We ran r2SCAN on monoclinic Li₃In₁₇N₁₈(010) surface (space group Pm) and found that its surface formation energy is 1.4 J m-2. When cubic RhBe(110) surface (space group Pm3̄m) is calculated with RPBE, the E_ads(N) from RPBE is -0.03 eV, the E_ads(O) from RPBE is -0.45 eV and the nitrogen adsorption energy minus oxygen adsorption energy calculated with the RPBE functional is 0.42 eV. When hexagonal CaTa₂Re₂Ru₄₅Os₆ (space group P6̄m2) is calculated with r2SCAN, the shear modulus μ is 173 GPa and the Young's modulus E is 441 GPa. We ran HSE06 on monoclinic ZnPtTe₄ (space group P2/m) and found that its theoretical band gap Eg is 0.0 eV. When tetragonal Pd₂Al(107) surface (space group I4/mmm) is calculated with r2SCAN, the vacuum work function is 4.6 eV. We ran HSE06 on CsHfVO5 (space group Pna21) and found that its theoretical minimum direct band gap is 4.40 eV and its theoretical Eg^SOC is 4.40 eV. We ran r2SCAN, against HSE06's band edges on a H interstitial in rhombohedral MgZnTeSe (space group R3m) and found that its donor transition level below the conduction band minimum is 1.59 eV, its acceptor ionization energy is 0.54 eV, its depth of the defect's deepest level from the nearer band edge is 0.54 eV and its formation energy of interstitial H⁺ with the Fermi level at the valence band maximum is 1.49 eV. When cubic V₆GeSi(211) surface (space group Pm3̄) is calculated with r2SCAN, the vacuum work function is 4.0 eV. When Ba2Ge3SiO10 (space group Pc) is calculated with HSE06, the magnetic moment is 0.0 μB per atom. When trigonal CsSc₆Te₈ (space group P3̄) is calculated with r2SCAN, the maximum local magnetic moment is 0.24 μB, the magnetisation μ0M is 0.05 T, the abs((N_↑ − N_↓)/(N_↑ + N_↓)) at EF is 76 % and the lowest energy among non-FM spin configurations, referenced to FM is 15 meV per magnetic atom. We ran r2SCAN+rVV10 on triclinic Na₄BaTi₂Si₁₀B₂O₃₀ (space group P1̄) and found that its B0 is 84 GPa. When cubic Zr₃Al (space group Pm3̄n) is calculated with r2SCAN, the shear modulus μ is 54 GPa and the Young's modulus E is 137 GPa. In the lab, Zr3Al (L1_2, Pm-3m) shows a Young's modulus of 135 GPa. We ran r2SCAN on monoclinic NdSmGa₂O₆ (space group P2₁/m) (remark: 4f moments left out) and found that its magnetic moment is 0.0 μB per atom. We ran r2SCAN on rhombohedral cesium hexafluoroniobate(V) (CsNbF₆) (space group R3̄) and found that its B0 is 14 GPa. We ran r2SCAN on monoclinic Fe₃Pd₂Au (space group C2/m) and found that its shear modulus μ is 48 GPa and its Young's modulus E is 131 GPa. When monoclinic Mn₅AlB₆ (space group P2₁/m) is calculated with r2SCAN, the mass density is 6.00 g/cc, the energy relative to competing phases is 51 meV/atom, the atomization energy per atom is 5.10 eV/atom and the DOS at EF is 0.34 per eV per atom. When rhombohedral Al₂SiO(011̄5) surface (space group R3̄m) is calculated with r2SCAN, the surface formation energy is 0.4 J m-2. We ran r2SCAN on triclinic Ca₇AgAl₁₇Se₃₂ (space group P1) and found that its magnetic moment is 0.0 μB per atom. We ran r2SCAN on trigonal In₃Zr₉N₁₀ (space group P3̄m1) and found that its mass density is 6.97 g/cc, its energy relative to competing phases is 39 meV/atom, its atomization energy per atom is 6.43 eV/atom and its DOS at EF is 0.32 per eV per atom. When triclinic Sc₈Hf₂N₉ (space group P1̄) is calculated with r2SCAN, the magnetic moment is 0.0 μB per atom. When orthorhombic perovskite NdRuO₃ is calculated with r2SCAN, the mass density is 7.97 g/cc. When Be2GaGe2N5 (space group P21) is calculated with r2SCAN, the shear modulus μ is 144 GPa and the Young's modulus E is 351 GPa. When monoclinic IrSiS (space group P2₁/c) (carriers: holes) is calculated with HSE06 with spin-orbit coupling where it matters, at 300 K, the HSE06 density-of-states hole mass mdh is 0.58 m_e. We ran r2SCAN on the (001) surface of SrCaSi (space group Pnma) (remark: on (001), C next to Ca and Sr, H to Ca, Si and Sr) and found that its DFT-r2SCAN reaction barrier for CH₄ dissociation starting from the free molecule and clean surface is 0.81 eV, its r2SCAN E_act for CH₄_ads dissociation is 0.94 eV and its TS energy for CH₄ bond scission calculated with the r2SCAN meta-GGA is 0.81 eV. We ran r2SCAN on orthorhombic VAlB₄ (space group Cmcm) and found that its atomic volume is 8 Å3/atom. When tetragonal CsGe₆Nb₂₄Te₂₄ (space group P4/m) is calculated with r2SCAN+rVV10, the atomic volume is 29 Å3/atom. When cubic Mg₃Pt₂Zn (space group Fd3̄m) (spin polarisation off) is calculated with r2SCAN, the mass density is 8.54 g/cc, the atomization energy per atom is 3.70 eV/atom and the DOS at EF is 0.314 per eV per atom. When orthorhombic BaLa₉As₈SeS (space group Pmmm) is calculated with r2SCAN+rVV10, the surface energy γ of the lowest-energy face in its most stable termination is 0.44 J m-2 and the work function ϕ of the energetically favoured termination of the easiest-to-form crystal face is 1.36 eV. When LuHf2IrGeAs (space group Pmmn) is calculated with r2SCAN, the magnetic moment is 0.0 μB per atom. We ran r2SCAN on tetragonal Be₂SiC₂ (space group P4̄m2) and found that its B0 is 218 GPa. We ran r2SCAN on orthorhombic Gd₃Co (space group Pnma) (remark: the magnetic order is undecided) and found that its magnetic moment is 0.0 μB per atom. When trigonal barium ruthenium trioxide (BaRuO₃) (space group P3) is calculated with r2SCAN, the mass density is 6.48 g/cc, the energy relative to competing phases is 16 meV/atom and the atomization energy per atom is 5.40 eV/atom.